zinc-blende CdTe
functional: r²SCAN+rVV10
band gap pressure coefficient: 75.3 meV/GPa
calculated band gap volume deformation potential: -3.20 eV
calculated V(∂E$_{g}$^dir/∂V): -3.20 eV
hydrostatic bulk modulus: 42.5 GPa
experiment: pressure slope of the gap = 80 meV/GPa (direct), bulk modulus = 42.4 GPa (zincblende)

Fe3Rh2Pd3 [Pmmm]
functional: r²SCAN
d$_{NN}$(Fe–Rh): 2.56 Å
d$_{NN}$(Fe–Pd): 2.60 Å
d$_{NN}$(Pd–Pd): 2.70 Å